DFT results

La3Np2O10 [P-1]
functional: r2SCAN+U
energy above the convex hull: 15 meV/atom

Ag3 Au4 La2 [Fmmm], Mössbauer signal from 197Au nuclei
functional: r²SCAN
ΔE_Q(Au): -1.61 mm/s
V_zz(Au): -13.7 ×10²¹ V/m²
η_Q(Au): 0.81

Sr3Fe(CN)3 [P-3]
functional: r²SCAN
average Bader volume of Sr: 19.1 Å3
average Bader volume of Fe: 20.2 Å3
average Bader volume of C: 12.2 Å3
average Bader volume of N: 20.4 Å3

Au1 In1 Ti2 [P4/mmm]
functional: r²SCAN
absolute value of the nuclear quadrupole coupling constant of gold: 364 MHz
position of the highest-frequency peak in the gold NQR spectrum: 182 MHz

Ce1 Hf3 O8 [P-1], valence-band holes
functional: HSE06 with spin–orbit coupling
maximum S²σ/τ at 900 K: 18 ×10¹⁰ W/(m K² s)

Al4 Au1 Y1 [Cmcm], Mössbauer signal from 197Au nuclei
functional: r²SCAN
ΔE_Q(Au): 0.77 mm/s
V_zz(Au): 7.18 ×10²¹ V/m²
η_Q(Au): 0.17

O3-NaRhO2 [R-3m], Ca on Na's site, in the growth that favours it most
functional: r2SCAN with HSE06 band edges
remark: further charges may be stable
defect formation energy at mid-gap: 0.79 eV

Ti1 Zn4 Zr3 [P4/mmm]
functional: r²SCAN
remark: The state that began with all its spins parallel has lost its moments, and lies 1.2 meV per spin above this order in r2SCAN, which is far less than parallel spins do in the model. So its spins don't follow the model, and none of these values can be relied on
Neel temperature: 31 K
molecular-field ordering temperature: 62 K
Curie–Weiss temperature: -102 K

As1 C2 Cr4 Ge1 [P-6m2]
functional: r²SCAN
elastic constant C11: 263 GPa
elastic constant C12: 100 GPa
elastic constant C13: 70.5 GPa

Ba3 Ir2 O9 Sc1 [P-3m1], Mössbauer signal from 193Ir nuclei
functional: r²SCAN
ΔE_Q(Ir): 0.02 mm/s

Al3 Ca1 Pt1 [Pnma]
functional: r²SCAN
V_zz(Pt): -6.75 ×10²¹ V/m²
η_Q(Pt): 0.87

cubic Cs2TeBr6(111) on a rhombohedral Bi2Te2Se(0001) substrate
functional: r2SCAN+rVV10 with HSE06 band edges
remark: this method missed its lab check
conduction-band offset (Cs2TeBr6 minus Bi2Te2Se): 1.25 eV

As1 B1 Ba3 O3 [P63/mmc]
functional: r2SCAN with spin–orbit coupling
S_c (undoped, 900 K): 561 μV K⁻¹

cubic BeS(111)A on a cubic BAs(111)B substrate, coincidence cell 4
functional: r2SCAN+rVV10
remark: not checked against measurements
conduction-band offset (BeS minus BAs): 0.47 eV

BaMnGe [P4/nmm]
functional: r2SCAN with spin–orbit coupling
magnetic anisotropy energy density: 0.19 MJ/m³
magnetocrystalline anisotropy (MCA): 0.094 meV per magnetic atom

H1 O8 P2 Rb1 Zn2 [P-1], H self-interstitial
functional: HSE
transition level (+/−) below E_c: 2.23 eV